Simulation summary

SrLa2O4 (211) surface [Fd-3m] by r²SCAN (remark: may be polar) => surface energy 0.97 J/m2
CaAl12 (411) surface [I4/mmm] by r²SCAN => surface energy 0.92 J/m2
LuMoO4 [P2/c] by r²SCAN => density 7.95 g/cm³, energy above competing phases 13 meV/atom, cohesive energy 6.44 eV/atom
La16Pd15AuSb32 [I-42m] by r2SCAN+rVV10 => magnetic moment 0.00 μB/atom